DFT results

low-density amorphous InGaZnO4 (5.53 g/cm³), O atom (of a hydroxyl; neighbours Ga at 1.98 Å (which has 5 O), Zn at 2.04 Å (5 O), Ga at 2.26 Å (5 O); H at 0.967 Å; 0.97 Å from the defect) at interstitial H (charge +1; as a hydroxyl; nearest metals Zn at 2.4 Å, Ga at 2.6 Å, Ga at 2.6 Å, In at 3.1 Å and Zn at 3.2 Å), broadening width 1 eV, energies corrected to reproduce the experimental peak in ZnO / r2SCAN with half a core hole (remark: such values missed their lab check; a learned potential made the glass) / onset of the O K-edge absorption (where the cross-section reaches 0.25 Mb) 534.21 eV / centroid of the O K-edge absorption (over 528 to 548 eV) 540.26 eV / peak energy of the O K-edge absorption (1st of 4 peaks) 537.2 eV / peak energy of the O K-edge absorption (2nd of 4 peaks) 539.7 eV / peak energy of the O K-edge absorption (3rd of 4 peaks) 541.5 eV / peak energy of the O K-edge absorption (4th of 4 peaks) 546.9 eV